rammelsbergite (NiAs2) [Pnnm], r2SCAN structure, axes c < a < b; r2SCAN + Boltzmann transport with a constant mean free path (remark: this method missed its lab check; the mean Hall coefficient's sign depends on the scattering that is assumed); ordinary Hall effect (OHE) coefficient in a weak a-axis magnetic field at 295 K (negative for electrons): -0.678 ×10⁻¹⁰ m³/C; ordinary Hall effect (OHE) coefficient in a weak b-axis magnetic field at 295 K (negative for electrons): -0.541 ×10⁻¹⁰ m³/C; low-field ordinary Hall coefficient RH at 295 K for B ∥ c: -4.66 ×10⁻¹⁰ m³/C; orientation-averaged normal Hall coefficient at 295 K (low field, negative for n-type conduction): -1.96 ×10⁻¹⁰ m³/C
shandite-type Ni3Sn2S2, r2SCAN-relaxed structure; r2SCAN + Boltzmann transport with a constant mean free path (remark: this method missed its lab check; the bands' parts of the mean Hall coefficient nearly cancel, so unequal scattering could change even its sign); ordinary Hall effect (OHE) coefficient in a weak a-axis magnetic field at 295 K (negative for electrons): -1.75 ×10⁻¹⁰ m³/C; low-field ordinary Hall coefficient RH at 295 K for B ∥ c: -3.76 ×10⁻¹⁰ m³/C; orientation-averaged normal Hall coefficient at 295 K (low field, negative for n-type conduction): -2.42 ×10⁻¹⁰ m³/C
LiLaGe2 [Pnma], r2SCAN cell and atomic positions, with c > a > b; r2SCAN + Boltzmann transport with a constant mean free path (remark: this method missed its lab check; the bands' parts of the mean Hall coefficient nearly cancel, so unequal scattering could change even its sign; so anisotropic that a polycrystal's value can lie far from the mean); ordinary Hall effect (OHE) coefficient in a weak a-axis magnetic field at 295 K (negative for electrons): -0.066 ×10⁻¹⁰ m³/C; ordinary Hall effect (OHE) coefficient in a weak b-axis magnetic field at 295 K (negative for electrons): -7.24 ×10⁻¹⁰ m³/C; low-field ordinary Hall coefficient RH at 295 K for B ∥ c: 3.08 ×10⁻¹⁰ m³/C; orientation-averaged normal Hall coefficient at 295 K (low field, negative for n-type conduction): -1.41 ×10⁻¹⁰ m³/C
maldonite (Au2Bi), r2SCAN-relaxed structure; LAK + Boltzmann transport with a constant relaxation time (remark: the same calculation in r2SCAN missed its lab check on Hall coefficients for a constant mean free path); initial slope dρ_H/dB of the ordinary Hall resistivity at 295 K (negative if electron-like): 0.647 ×10⁻¹⁰ m³/C
Ni2SnP [Pnma], r²SCAN geometry, b < c < a setting; LAK + Boltzmann transport with a constant mean free path (remark: the same calculation in r2SCAN missed its lab check; so anisotropic that a polycrystal's value can lie far from the mean); ordinary Hall effect (OHE) coefficient in a weak a-axis magnetic field at 295 K (negative for electrons): 3.98 ×10⁻¹⁰ m³/C; ordinary Hall effect (OHE) coefficient in a weak b-axis magnetic field at 295 K (negative for electrons): -0.948 ×10⁻¹⁰ m³/C; low-field ordinary Hall coefficient RH at 295 K for B ∥ c: 1.59 ×10⁻¹⁰ m³/C; orientation-averaged normal Hall coefficient at 295 K (low field, negative for n-type conduction): 1.54 ×10⁻¹⁰ m³/C
Sr2Cu2O5 [Pbam], r2SCAN structure, axes c < a < b; r2SCAN + spin-orbit coupling + Boltzmann transport with a constant mean free path (remark: the same calculation in r2SCAN missed its lab check; it has a gap, or nearly one, in some functional, so may be no metal; the mean Hall coefficient's sign depends on the scattering that is assumed; so anisotropic that a polycrystal's value can lie far from the mean); ordinary Hall effect (OHE) coefficient in a weak a-axis magnetic field at 295 K (negative for electrons): -14.6 ×10⁻¹⁰ m³/C; ordinary Hall effect (OHE) coefficient in a weak b-axis magnetic field at 295 K (negative for electrons): -6.10 ×10⁻¹⁰ m³/C; low-field ordinary Hall coefficient RH at 295 K for B ∥ c: 52.3 ×10⁻¹⁰ m³/C; orientation-averaged normal Hall coefficient at 295 K (low field, negative for n-type conduction): 10.5 ×10⁻¹⁰ m³/C
L21 Ni2ZrAl, r2SCAN-relaxed structure; HSE06 + Boltzmann transport with a constant relaxation time (remark: the same calculation in r2SCAN missed its lab check on Hall coefficients for a constant mean free path; the lattice has imaginary phonons at 295 K in one or more functionals); initial slope dρ_H/dB of the ordinary Hall resistivity at 295 K (negative if electron-like): 0.234 ×10⁻¹⁰ m³/C
211 MAX phase Ta2AlC, r2SCAN-relaxed structure; PBEsol + Boltzmann transport with a constant mean free path (remark: the same calculation in r2SCAN missed its lab check; so anisotropic that a polycrystal's value can lie far from the mean); ordinary Hall effect (OHE) coefficient in a weak a-axis magnetic field at 295 K (negative for electrons): -3.40 ×10⁻¹⁰ m³/C; low-field ordinary Hall coefficient RH at 295 K for B ∥ c: -1.39 ×10⁻¹⁰ m³/C; orientation-averaged normal Hall coefficient at 295 K (low field, negative for n-type conduction): -2.73 ×10⁻¹⁰ m³/C
Bi5Cu4S10 [C2/m], r²SCAN geometry, b < c < a setting; r2SCAN + Boltzmann transport with a constant relaxation time (remark: this method missed its lab check on Hall coefficients for a constant mean free path; a component's sign depends on the scattering that is assumed; so anisotropic that a polycrystal's value can lie far from the mean); orientation-averaged normal Hall coefficient at 295 K (low field, negative for n-type conduction): 2.96 ×10⁻¹⁰ m³/C
Li2Sb [P-62c], r2SCAN-relaxed structure; PBEsol + Boltzmann transport with a constant relaxation time (remark: the same calculation in r2SCAN missed its lab check on Hall coefficients for a constant mean free path; a component's sign depends on the scattering that is assumed; may not be converged; so anisotropic that a polycrystal's value can lie far from the mean); ordinary Hall effect (OHE) coefficient in a weak a-axis magnetic field at 295 K (negative for electrons): 3.97 ×10⁻¹⁰ m³/C; low-field ordinary Hall coefficient RH at 295 K for B ∥ c: 44.4 ×10⁻¹⁰ m³/C; orientation-averaged normal Hall coefficient at 295 K (low field, negative for n-type conduction): 17.4 ×10⁻¹⁰ m³/C
ZrCu2Zn [Fm-3m]; r2SCAN + Boltzmann transport with electron-phonon scattering (remark: this method missed its lab check on Hall coefficients for a constant mean free path; the phonons aren't converged); initial slope dρ_H/dB of the ordinary Hall resistivity at 295 K (negative if electron-like): 1.10 ×10⁻¹⁰ m³/C; μ_Hall (T = 295 K, e-ph scattering only): 5.5 cm2/V·s
LaNiGa2 [Cmmm], r2SCAN-optimized geometry with lattice parameters a < c < b; HSE06 + Boltzmann transport with a constant mean free path (remark: the same calculation in r2SCAN missed its lab check; so anisotropic that a polycrystal's value can lie far from the mean); ordinary Hall effect (OHE) coefficient in a weak a-axis magnetic field at 295 K (negative for electrons): 1.46 ×10⁻¹⁰ m³/C; ordinary Hall effect (OHE) coefficient in a weak b-axis magnetic field at 295 K (negative for electrons): -0.086 ×10⁻¹⁰ m³/C; low-field ordinary Hall coefficient RH at 295 K for B ∥ c: 1.29 ×10⁻¹⁰ m³/C; orientation-averaged normal Hall coefficient at 295 K (low field, negative for n-type conduction): 0.888 ×10⁻¹⁰ m³/C
Hf2CuSi4 [Cmcm], r2SCAN structure, axes c < a < b; r2SCAN + Boltzmann transport with a constant relaxation time (remark: this method missed its lab check on Hall coefficients for a constant mean free path; a component's sign depends on the scattering that is assumed; so anisotropic that a polycrystal's value can lie far from the mean); ordinary Hall effect (OHE) coefficient in a weak a-axis magnetic field at 295 K (negative for electrons): 7.93 ×10⁻¹⁰ m³/C; ordinary Hall effect (OHE) coefficient in a weak b-axis magnetic field at 295 K (negative for electrons): -1.25 ×10⁻¹⁰ m³/C; low-field ordinary Hall coefficient RH at 295 K for B ∥ c: 7.83 ×10⁻¹⁰ m³/C; orientation-averaged normal Hall coefficient at 295 K (low field, negative for n-type conduction): 4.84 ×10⁻¹⁰ m³/C
Sr10Al4Si6O [Immm], r²SCAN geometry, a < b < c setting; LAK + Boltzmann transport with a constant relaxation time (remark: the same calculation in r2SCAN missed its lab check on Hall coefficients for a constant mean free path; the mean Hall coefficient's sign depends on the scattering that is assumed; so anisotropic that a polycrystal's value can lie far from the mean; numerically unsure, as it hardly conducts in one direction); ordinary Hall effect (OHE) coefficient in a weak a-axis magnetic field at 295 K (negative for electrons): -403 ×10⁻¹⁰ m³/C; ordinary Hall effect (OHE) coefficient in a weak b-axis magnetic field at 295 K (negative for electrons): -34.2 ×10⁻¹⁰ m³/C; low-field ordinary Hall coefficient RH at 295 K for B ∥ c: 11.5 ×10⁻¹⁰ m³/C; orientation-averaged normal Hall coefficient at 295 K (low field, negative for n-type conduction): -142 ×10⁻¹⁰ m³/C
SrGaGe [P63/mmc], r2SCAN structure; LAK + Boltzmann transport with a constant mean free path (remark: the same calculation in r2SCAN missed its lab check; the mean Hall coefficient's sign depends on the scattering that is assumed); ordinary Hall effect (OHE) coefficient in a weak a-axis magnetic field at 295 K (negative for electrons): -1.35 ×10⁻¹⁰ m³/C; low-field ordinary Hall coefficient RH at 295 K for B ∥ c: 3.26 ×10⁻¹⁰ m³/C; orientation-averaged normal Hall coefficient at 295 K (low field, negative for n-type conduction): 0.190 ×10⁻¹⁰ m³/C
ReGe2 [C2/m], r²SCAN geometry, b < c < a setting; LAK + Boltzmann transport with a constant relaxation time (remark: the same calculation in r2SCAN missed its lab check on Hall coefficients for a constant mean free path; a component's sign depends on the scattering that is assumed; so anisotropic that a polycrystal's value can lie far from the mean); orientation-averaged normal Hall coefficient at 295 K (low field, negative for n-type conduction): 3.43 ×10⁻¹⁰ m³/C
LuPtP [P-6m2]; r2SCAN + Boltzmann transport with electron-phonon scattering (remark: this method missed its lab check on Hall coefficients for a constant mean free path; the lattice has imaginary phonons at 295 K in one or more functionals; the phonons aren't converged); ordinary Hall effect (OHE) coefficient in a weak a-axis magnetic field at 295 K (negative for electrons): -0.811 ×10⁻¹⁰ m³/C; low-field ordinary Hall coefficient RH at 295 K for B ∥ c: 12.8 ×10⁻¹⁰ m³/C; orientation-averaged normal Hall coefficient at 295 K (low field, negative for n-type conduction): 3.73 ×10⁻¹⁰ m³/C; lattice-scattering-limited Hall mobility at 295 K based on averages over directions: 12 cm2/V·s
SrPd2P2 [I4/mmm], r2SCAN-relaxed structure; HSE06 + Boltzmann transport with a constant relaxation time (remark: the same calculation in r2SCAN missed its lab check on Hall coefficients for a constant mean free path; the mean Hall coefficient's sign depends on the scattering that is assumed); ordinary Hall effect (OHE) coefficient in a weak a-axis magnetic field at 295 K (negative for electrons): -0.411 ×10⁻¹⁰ m³/C; low-field ordinary Hall coefficient RH at 295 K for B ∥ c: 0.278 ×10⁻¹⁰ m³/C; orientation-averaged normal Hall coefficient at 295 K (low field, negative for n-type conduction): -0.182 ×10⁻¹⁰ m³/C
Ni5Ge3 [C2/c], crystal structure from r²SCAN, lattice constants ordered c < b < a; PBEsol + Boltzmann transport with a constant relaxation time (remark: the same calculation in r2SCAN missed its lab check on Hall coefficients for a constant mean free path); orientation-averaged normal Hall coefficient at 295 K (low field, negative for n-type conduction): 0.590 ×10⁻¹⁰ m³/C
SrPd2Bi2 [P4/nmm], r2SCAN-relaxed structure; LAK + Boltzmann transport with a constant relaxation time (remark: the same calculation in r2SCAN missed its lab check on Hall coefficients for a constant mean free path; without dispersion, so weakly bound layers or chains may lie too far apart; a component's sign depends on the scattering that is assumed; so anisotropic that a polycrystal's value can lie far from the mean); ordinary Hall effect (OHE) coefficient in a weak a-axis magnetic field at 295 K (negative for electrons): 4.62 ×10⁻¹⁰ m³/C; low-field ordinary Hall coefficient RH at 295 K for B ∥ c: -0.895 ×10⁻¹⁰ m³/C; orientation-averaged normal Hall coefficient at 295 K (low field, negative for n-type conduction): 2.78 ×10⁻¹⁰ m³/C
LiIrAl2 [Fm-3m], r2SCAN-relaxed structure; LAK + Boltzmann transport with a constant relaxation time (remark: the same calculation in r2SCAN missed its lab check on Hall coefficients for a constant mean free path); initial slope dρ_H/dB of the ordinary Hall resistivity at 295 K (negative if electron-like): 0.742 ×10⁻¹⁰ m³/C
TlCu2Te2 [I4/mmm], r2SCAN-relaxed structure; HSE06 + Boltzmann transport with a constant relaxation time (remark: the same calculation in r2SCAN missed its lab check on Hall coefficients for a constant mean free path; the mean Hall coefficient's sign depends on the scattering that is assumed; so anisotropic that a polycrystal's value can lie far from the mean); ordinary Hall effect (OHE) coefficient in a weak a-axis magnetic field at 295 K (negative for electrons): -2.44 ×10⁻¹⁰ m³/C; low-field ordinary Hall coefficient RH at 295 K for B ∥ c: 2.21 ×10⁻¹⁰ m³/C; orientation-averaged normal Hall coefficient at 295 K (low field, negative for n-type conduction): -0.887 ×10⁻¹⁰ m³/C
SrNi12B6 [R-3m], r2SCAN-relaxed structure; r2SCAN + Boltzmann transport with a constant relaxation time (remark: this method missed its lab check on Hall coefficients for a constant mean free path); ordinary Hall effect (OHE) coefficient in a weak a-axis magnetic field at 295 K (negative for electrons): -1.34 ×10⁻¹⁰ m³/C; low-field ordinary Hall coefficient RH at 295 K for B ∥ c: -0.820 ×10⁻¹⁰ m³/C; orientation-averaged normal Hall coefficient at 295 K (low field, negative for n-type conduction): -1.17 ×10⁻¹⁰ m³/C
TaIrSi [Pnma], r2SCAN cell and atomic positions, with c > a > b; PBEsol + Boltzmann transport with a constant mean free path (remark: the same calculation in r2SCAN missed its lab check; a component's sign depends on the scattering that is assumed); ordinary Hall effect (OHE) coefficient in a weak a-axis magnetic field at 295 K (negative for electrons): 1.43 ×10⁻¹⁰ m³/C; ordinary Hall effect (OHE) coefficient in a weak b-axis magnetic field at 295 K (negative for electrons): 3.76 ×10⁻¹⁰ m³/C; low-field ordinary Hall coefficient RH at 295 K for B ∥ c: -11.3 ×10⁻¹⁰ m³/C; orientation-averaged normal Hall coefficient at 295 K (low field, negative for n-type conduction): -2.02 ×10⁻¹⁰ m³/C
AgMo6Se8 [R-3], r2SCAN-relaxed structure; r2SCAN + spin-orbit coupling + Boltzmann transport with a constant relaxation time (remark: the same calculation in r2SCAN missed its lab check on Hall coefficients for a constant mean free path); ordinary Hall effect (OHE) coefficient in a weak a-axis magnetic field at 295 K (negative for electrons): -3.98 ×10⁻¹⁰ m³/C; low-field ordinary Hall coefficient RH at 295 K for B ∥ c: -5.57 ×10⁻¹⁰ m³/C; orientation-averaged normal Hall coefficient at 295 K (low field, negative for n-type conduction): -4.51 ×10⁻¹⁰ m³/C
Au3Cd [Pm-3m]; RPBE + Boltzmann transport with electron-phonon scattering (remark: the same calculation in r2SCAN missed its lab check on Hall coefficients for a constant mean free path); initial slope dρ_H/dB of the ordinary Hall resistivity at 295 K (negative if electron-like): -0.555 ×10⁻¹⁰ m³/C; μ_Hall (T = 295 K, e-ph scattering only): 7.7 cm2/V·s
Lu2Pd2Pb [P4/mbm], r2SCAN structure; r2SCAN + Boltzmann transport with a constant mean free path (remark: this method missed its lab check; the bands' parts of the mean Hall coefficient nearly cancel, so unequal scattering could change even its sign); ordinary Hall effect (OHE) coefficient in a weak a-axis magnetic field at 295 K (negative for electrons): 0.482 ×10⁻¹⁰ m³/C; low-field ordinary Hall coefficient RH at 295 K for B ∥ c: -0.194 ×10⁻¹⁰ m³/C; orientation-averaged normal Hall coefficient at 295 K (low field, negative for n-type conduction): 0.257 ×10⁻¹⁰ m³/C
B2 RhAl [Pm-3m]; PBEsol + Boltzmann transport with electron-phonon scattering (remark: the same calculation in r2SCAN missed its lab check on Hall coefficients for a constant mean free path); initial slope dρ_H/dB of the ordinary Hall resistivity at 295 K (negative if electron-like): 2.15 ×10⁻¹⁰ m³/C; μ_Hall (T = 295 K, e-ph scattering only): 51 cm2/V·s
rhodium triphosphide [Im-3], r2SCAN-relaxed structure; LAK + Boltzmann transport with a constant mean free path (remark: the same calculation in r2SCAN missed its lab check; its Fermi surface is small, so slight doping could change this greatly; the mean Hall coefficient's sign depends on the scattering that is assumed); initial slope dρ_H/dB of the ordinary Hall resistivity at 295 K (negative if electron-like): -44.0 ×10⁻¹⁰ m³/C
Na3B20 [Cmmm], r2SCAN structure, axes c < a < b; PBEsol + Boltzmann transport with a constant relaxation time (remark: the same calculation in r2SCAN missed its lab check on Hall coefficients for a constant mean free path; a component's sign depends on the scattering that is assumed; so anisotropic that a polycrystal's value can lie far from the mean); ordinary Hall effect (OHE) coefficient in a weak a-axis magnetic field at 295 K (negative for electrons): 23.1 ×10⁻¹⁰ m³/C; ordinary Hall effect (OHE) coefficient in a weak b-axis magnetic field at 295 K (negative for electrons): 5.20 ×10⁻¹⁰ m³/C; low-field ordinary Hall coefficient RH at 295 K for B ∥ c: 12.2 ×10⁻¹⁰ m³/C; orientation-averaged normal Hall coefficient at 295 K (low field, negative for n-type conduction): 13.5 ×10⁻¹⁰ m³/C
Hf3Ir5B2 [P4/mbm], r2SCAN-relaxed structure; LAK + Boltzmann transport with a constant relaxation time (remark: the same calculation in r2SCAN missed its lab check on Hall coefficients for a constant mean free path; a component's sign depends on the scattering that is assumed; so anisotropic that a polycrystal's value can lie far from the mean; numerically unsure, as it hardly conducts in one direction); ordinary Hall effect (OHE) coefficient in a weak a-axis magnetic field at 295 K (negative for electrons): 2.68 ×10⁻¹⁰ m³/C; low-field ordinary Hall coefficient RH at 295 K for B ∥ c: -79.9 ×10⁻¹⁰ m³/C; orientation-averaged normal Hall coefficient at 295 K (low field, negative for n-type conduction): -24.9 ×10⁻¹⁰ m³/C
ScRhSi2 [Pnma], r2SCAN cell and atomic positions, with c > a > b; r2SCAN + spin-orbit coupling + Boltzmann transport with a constant relaxation time (remark: the same calculation in r2SCAN missed its lab check on Hall coefficients for a constant mean free path; may not be converged; so anisotropic that a polycrystal's value can lie far from the mean); ordinary Hall effect (OHE) coefficient in a weak a-axis magnetic field at 295 K (negative for electrons): -0.951 ×10⁻¹⁰ m³/C; ordinary Hall effect (OHE) coefficient in a weak b-axis magnetic field at 295 K (negative for electrons): -6.26 ×10⁻¹⁰ m³/C; low-field ordinary Hall coefficient RH at 295 K for B ∥ c: 14.9 ×10⁻¹⁰ m³/C; orientation-averaged normal Hall coefficient at 295 K (low field, negative for n-type conduction): 2.58 ×10⁻¹⁰ m³/C